Crystal; Symmetry; Case; Method; Remark; Result
Ga11ZnCd11Ag12GdTe36; No. 8; -; r2SCAN+rVV10; the magnetic order is undecided; "max. atomic moment 7.05 Bohr magnetons; net magnetization 0.04 T; FM stabilisation energy against the most favourable competing order 0.0 meV per magnetic atom"
Ba5In3HfTa3O18; P-1; -; r²SCAN; -; E_form -3.00 eV/atom
3R-NbS2; -; -; r2SCAN+rVV10; -; "exfoliation energy 22.3 meV/Å²; non-dispersion part of the exfoliation energy 4.6 meV/Å²"
stannite ZnCu2SiTe4; -; -; HSE; -; mean atomic volume 26.9 Å³/atom
HfCa6S8; No. 225; -; r²SCAN; -; mean atomic volume 24.1 Å³/atom
PaB2; No. 191; -; r²SCAN; -; E_form -0.69 eV/atom
Cs12H11FS6Se4Te (11-1); No. 6; -; r2SCAN+rVV10; -; surface energy per unit area 0.26 J/m^2
Al44GaLaSi14; No. 83; -; r²SCAN; -; mean atomic volume 15.8 Å³/atom
Ga2Ir (331); No. 225; -; r²SCAN; -; work function Φ 4.55 eV
Mg11Y2Si; No. 129; -; r²SCAN; -; "shear elastic modulus 22 GPa; elastic modulus 57 GPa"
SnCuI3; No. 148; interstitial hydrogen atom (H(i)); r2SCAN+rVV10, against HSE06's band edges; -; "defect acceptor level above the valence band edge 1.33 eV; min(ET − EV, EC − ET) for the deepest defect level 1.33 eV; E_f(H_i⁺, EF = E_VBM) 0.64 eV"
RuSbAs (100); No. 14; -; r²SCAN; -; non-dissociative H2 adsorption energy with the r2SCAN functional -0.68 eV